Calculated properties

[HSE06] GePd₂Si [P4mm, tetragonal] (remark: doubtful): average electron speed at the Fermi level = 8.996 10⁵ m/s
[PBEsol] tetrataenite (FeNi) (remark: doubtful): average electron speed at the Fermi level = 4.507 10⁵ m/s
[optB88-vdW] B11 AgTi (remark: doubtful): average electron speed at the Fermi level = 3.480 10⁵ m/s
[GAM] LaPd₂Sr [P4/mmm, tetragonal] (remark: doubtful): average electron speed at the Fermi level = 3.666 10⁵ m/s
[optB86b-vdW] Au3Cu [Pm-3m]: average electron speed at the Fermi level = 8.376 10⁵ m/s
[r²SCAN+rVV10] CaCu₂Sn [R-3m, rhombohedral] (remark: doubtful): average electron speed at the Fermi level = 8.408 10⁵ m/s
[PBEsol] Hf₂NTa [Cmmm, orthorhombic] (remark: doubtful): average electron speed at the Fermi level = 4.030 10⁵ m/s
[r2SCAN] AgLu₂Pd [P4/mmm, tetragonal] (remark: doubtful): average electron speed at the Fermi level = 5.987 10⁵ m/s
[LDA] body-centered cubic V, uniaxial strain ε = -0.75% along [111]: average electron speed at the Fermi level = 3.962 10⁵ m/s, unscreened plasma energy averaged over polarisation directions = 8.290 eV, unscreened plasma energy in the basal plane = 8.290 eV, Drude plasma frequency for light polarized along c = 8.291 eV, orientation-averaged ρλ product = 3.423 10⁻¹⁶ Ω m², product of resistivity and electron mean free path in the ab plane = 3.417 10⁻¹⁶ Ω m²; vs lab value: unstrained V (Im-3m): plasma energy = 5.29 eV (from infrared Drude fit, optical)
[r²SCAN+rVV10] Ba₂CoGa [R3m, rhombohedral], uniaxial strain ε = +1% along [11-20] (remark: doubtful): average electron speed at the Fermi level = 1.961 10⁵ m/s
[PBEsol] InRh₂Zn [Fm-3m, cubic], in the unit cell of LiRh₂In (remark: doubtful): average electron speed at the Fermi level = 6.822 10⁵ m/s
[HSE06] SrHfAu2 [P4/mmm], on the lattice of SrHfPd2 (remark: doubtful): average electron speed at the Fermi level = 5.522 10⁵ m/s